DFT results

Compound	Space group	Functional	Result
PbLa3BiO4(SO4)S2	Cc	DFT-r2SCAN	ρ_calc 6.00 g/cm³; atomization energy per atom 5.44 eV atom⁻¹
Cu3Zr5Te12	P2/m	r2SCAN, from the Fermi surface	mean free-carrier plasma frequency ω_pl 1.57 eV